DFT-r2SCAN gives an O atom (bonded to 3 Ga; 3.24 Å from the defect) at an O vacancy with one H 2.3 Å away (charge -1; as H on metal; the missing O was bonded to 1 In and 3 Ga; the metals nearest to the vacant site are Ga at 1.6 Å, Ga at 1.7 Å, Ga at 2.3 Å, In at 2.7 Å and Ga at 3.3 Å) in In-Ga-O in the amorphous phase (In:Ga at. ratio 1:2) (remark: not checked against measurements; a learned potential made the glass; metals trap two of the electrons, and in HSE06 such forms are almost never as stable as charge +1; without the cell's charged background, about 0.2 eV higher per unit of positive charge; with the core hole its sign may differ) an initial-state O 1s core-level shift (CLS) from the mean O binding energy in the defect-free film of 0.26 eV and an initial-state oxygen 1s core-electron binding energy minus that of the same atom without the defect of 0.04 eV.